Calculated properties

When K2ZnS2(1 3 0) [Ibam, no. 72] is calculated with r2SCAN meta-GGA, the surface energy is 0.3 J/m².

When CuZnF5 [P2_1/c, no. 14] is calculated with r²SCAN+U, the formation energy is -2.0 eV per atom.